Crystal & Symmetry & Case & Method & Remark & Result \\
\hline
K2CaZnF6 & Fm-3m & - & PBEsol+D3 & - & direction-averaged hole mass mh (harmonic mean) 2.019 m₀ \\
RbBrF2 & #194 & +1% (0001) biaxial strain & DFT (PBEsol) & - & volume 27.1 Å^3/atom \\
LiSr2AgO4 & #123 & - & rVV10 & - & c13 31.29 GPa; c33 159.5 GPa; c44 35.52 GPa; isotropic Poisson ratio (VRH) 0.283; speed of sound (longitudinal, polycrystalline) 5.404 km/s; speed of sound (shear waves, polycrystal) 2.971 km/s \\
Ga5AlN5As & #156 & - & PET-MAD-S 1.6 (machine-learned potential) & without LO-TO splitting & top zone-centre optical mode 776 cm^-1 \\